Computed values

Compound & Space group & Case & Functional & Remark & Result \\
\hline
Ir$_2$La$_2$I & P6$_3$/mmc & neutral Ir antisite on the I site, 30-atom supercell & optB88-vdW & doubtful: the average over energy may be far from the value at the Fermi level itself, and can even change the other way & DOS within ~0.4 eV of EF 0.587 states/eV per atom \\
Mg3SnSi2N6 & P31m & - & PBE+D3 & - & CBM effective mass 0.21 m_0 \\
MgSn3O4 & Pmm2 & two-dimensional (2D) nanosheet, thickness 1 layer & r2SCAN+D3(BJ) & doubtful & electron affinity 2.63 eV \\
tetragonal hafnium oxide & - & Nb(Hf) defect, 1 of 8 replaced & DFT-PBE & - & M_tot per cell 0.999 μ_B; max. atomic spin moment ms 0.747 μ_B \\